Simulation summary

compound	space group	system	functional	remark	result	experiment
CdSrICl3	R3m	-	r2SCAN	-	lowest zone-center optical phonon frequency (negative if imaginary) 19.61 cm⁻¹; relative permittivity εr (electronic contribution, averaged over directions) 3.150; long-wavelength refractive index n∞ averaged over polarisation directions 1.775; optical anisotropy Δn (ne − no) -0.143	-
rock-salt CHf	-	-	MS2	-	atomic volume 12.4 Å^3/atom	-
Mo₂N₄Ru₂TiV₃	#5	-	TPSS	-	theoretical bandgap energy 0.00 eV	-
S₂Se₂TeZn₅	#160	+1.5% biaxial strain in the (10-10) plane	PBEsol	-	ΔE vs. the undeformed cell 3.607 meV/atom; ⟨σ∥⟩ (tension positive) 1.721 GPa	-
CHfSc₂Sn	#123	-	PBEsol	without LO-TO splitting	highest phonon wavenumber at q = 0 (without LO–TO splitting) 561 cm⁻¹	-
CoMn3B2	Fmm2	-	optB86b-vdW	doubtful: it includes the strain energy of another functional's geometry	enthalpy of formation -0.32 eV per atom	-
Ga₂O₃	#206	at 4.5 GPa	r2SCAN	-	low-frequency dielectric constant 11.7	Ga2O3 (C2/m) at ambient pressure: static permittivity 10 (approximate)
Ga₂H₆Sr	#160	-	r²SCAN+rVV10	doubtful	hole eff. mass (directional harmonic avg.) 1.132 m₀	-
Sc2SbTe	R3m	-	r2SCAN	-	ρλ figure of merit for basal-plane transport 16.23 10⁻¹⁶ Ω m²; (ρλ)_c 45.29 10⁻¹⁶ Ω m²; total energy with respect to the R3̄m structure 54.97 meV/atom	-
AgNiTi₄	#65	on the lattice of Ti4PdAg	PBEsol	without LO-TO splitting	highest phonon wavenumber at q = 0 (without LO–TO splitting) 295 cm⁻¹	-
Nb2TiSiC4	P3m1	+3% shear strain between [1-100] and [0001]	r2SCAN	-	DOS near EF (about ±0.2 eV) 0.431 states/eV per atom; ΔE vs. the undeformed cell 2.140 meV/atom; shear stress component 1.854 GPa	-
BeCaSSe	#156	-	MACE-MPA-0 (machine-learned potential)	-	enthalpy of formation -1.06 eV per atom	-
VMo5	Cmmm	-	HSE06	without LO-TO splitting	highest phonon wavenumber at q = 0 (without LO–TO splitting) 309 cm⁻¹	-
I₆Mn₂Pb	#12	-	HSE06	-	magnetization M 1.11 μB/atom	-
AlBGa₄N₆	#146	at 6 GPa	mBEEF	doubtful: the pseudopotential, basis or grid may have caused an error	atomic volume 9.8 Å^3/atom	-
Ga₂In	#139	on the lattice of InSn2	HSE06	-	theoretical bandgap energy 0.00 eV	-
RbKN2F	C2/m	-	PBEsol	-	B0 24 GPa	-
AuCuGeHgS₄	#82	-	rSCAN	doubtful: it includes the strain energy of another functional's geometry	enthalpy of formation -0.28 eV per atom	-
NiSb₂	#225	-	PBEsol	-	theoretical bandgap energy 0.00 eV	-
O₂SSbZr₄	#187	-	PBEsol	doubtful	phonon contribution to the c-axis resistivity at 300 K 92.94 μΩ-cm	-
S₂SeSn₂Te	#156	on the lattice of Ti2S2SeTe	r²SCAN+rVV10	-	lowest zone-center optical phonon frequency (negative if imaginary) 36.42 cm⁻¹	-
CoFeRhSi	#216	-	RPA@PBEsol	doubtful: it includes the strain energy of another functional's geometry	enthalpy of formation -0.38 eV per atom	-
Au₂Pd₃Zr	#65	-	OFR2	-	atomic volume 16.2 Å^3/atom	-
GaNiSn	#216	-	WC	-	atomic volume 17.4 Å^3/atom	-
V2NP	P63/mmc	-	r2SCAN	-	atomic volume 10.9 Å^3/atom	-
As₆BiPRu₄	#8	-	HSE06	-	theoretical bandgap energy 0.74 eV	-
SbSc₃Se₂	#71	at 0.5 GPa	MS0	-	atomic volume 22.0 Å^3/atom	-
Zr4CuGa	I422	-	SCAN	doubtful: it includes the strain energy of another functional's geometry	enthalpy of formation -0.36 eV per atom	-
TeZn	#181	+2.4% biaxial strain in the (11-20) plane	r2SCAN	-	lowest zone-center optical phonon frequency (negative if imaginary) 51.51 cm⁻¹	-
AsCs₂Mg₄Na₂P₃	#107	-	PBEsol	doubtful	low-frequency dielectric constant 13.1	-
CdF₆SrZn	#149	+2% biaxial strain in the (0001) plane	r2SCAN	-	low-frequency dielectric constant 8.5	-
Sn6STe5	C2/m	-	MACE-MPA-0 (machine-learned potential)	without LO-TO splitting	highest phonon wavenumber at q = 0 (without LO–TO splitting) 164 cm⁻¹	-